La7AsN5 (No. 63) was studied in r²SCAN, where its n(La 5d) per atom summed over filled states equals 1.6, its La 5d-band center vs. EF (occupied states) equals -2.50 eV, its n(La 4f) per atom summed over filled states equals 0.2, its La 4f-band center vs. EF (occupied states) equals -2.41 eV, its n(As 4s) per atom summed over filled states equals 1.5 and its As 4s-band center vs. EF (occupied states) equals -10.55 eV.
Within r2SCAN+rVV10, Ni5SbTe2 (No. 139) is found to have a L* (CIELAB colour) of 80, a CIELAB a* of -2, a b* value of 19 and a chroma C* of 20.
Within r²SCAN, SnNbTi (No. 194) is found to have a reflectance at 450 nm of 52 %, a reflectance at 550 nm of 52 %, a reflectance at 633 nm of 55 % and a reflectance at 650 nm of 56 %.
RuNi5Sc6 (No. 65) was studied in r²SCAN, where its hyperbolic bandwidth equals 0.00 eV and its average interband ε₂ between 800 and 2500 nm equals 24.
Within r²SCAN, Cu4CaP3 (No. 123) is found to have a PDOS(EF) of calcium 3d orbitals per eV per atom of Ca of 0.11, a PDOS(EF) of copper 3d orbitals per eV per atom of Cu of 0.16 and a PDOS(EF) of phosphorus 3p orbitals per eV per atom of P of 0.40.
Within r²SCAN, RhFe6V (No. 123) is found to have a PDOS(EF) of vanadium 3d orbitals per eV per atom of V of 0.51, a PDOS(EF) of iron 3d orbitals per eV per atom of Fe of 0.28 and a PDOS(EF) of rhodium 4d orbitals per eV per atom of Rh of 0.27.
Within r²SCAN, In3Ti2Zr4N3 (No. 15) is found to have a bulk resistivity times mean free path along the axis where the product is largest of 23.8 ×10⁻¹⁶ Ω m².
Within r2SCAN+rVV10, AcFrS2 (No. 166) is found to have an effective mass of electrons of 0.53 m₀.
americium(II) iodide (No. 14) was studied in HSE06, where its calculated bandgap equals 2.37 eV.
AgPoF6 (Fm-3m) was studied in r²SCAN, where its small-sphere absorption in water over the 400–700 nm range equals 2.3 μm²/μm³ and its small-sphere absorption in water over the 700–1350 nm range equals 46 μm²/μm³.
Within GW (G₀W₀@r2SCAN), Ba2LuBiO6 (R-3) is found to have a calculated min. direct gap of 3.90 eV, a quasiparticle weight at the valence band maximum of 0.75, a Z(CBM) of 0.80, a calculated SOC-corrected band gap of 3.52 eV and a calculated smallest same-k valence-to-conduction gap with SOC of 3.79 eV.
Within r2SCAN+rVV10, NpMnRbS4 (No. 11) is found to have a n(Rb 4p) per atom summed over filled states of 6.0, a Rb 4p-band center vs. EF (occupied states) of -10.68 eV, a n(Mn 3d) per atom summed over filled states of 5.3, a Mn 3d-band center vs. EF (occupied states) of -3.15 eV, a n(Np 6d) per atom summed over filled states of 2.3 and a n(Np 5f) per atom summed over filled states of 4.0.
Within r2SCAN+rVV10, Y3SbSe (No. 62) is found to have an enthalpy of formation of -1.37 eV/atom.
PuCe3O8 (No. 166) was studied in r2SCAN+U, where its absolute value of the spin moment μS at the Pu site (SOC included) equals 3.49 μ_B and its total ms (with SOC) equals 3.85 μB per formula unit.
The 193Ir Mössbauer spectrum of Ir8Fe3 (No. 12) was studied in r²SCAN, where its ⟨δ⟩ relative to Ir metal equals 0.37 mm/s.
C14H16Cu2I2N2S (No. 2) was studied in r2SCAN+rVV10, where its n(C 2p) per atom summed over filled states equals 2.6, its normalized first moment of the occupied C 2p projected density of states about the VBM equals -6.40 eV, its n(S 3p) per atom summed over filled states equals 3.8, its normalized first moment of the occupied S 3p projected density of states about the VBM equals -5.01 eV, its n(I 5p) per atom summed over filled states equals 5.5 and its normalized first moment of the occupied I 5p projected density of states about the VBM equals -2.58 eV.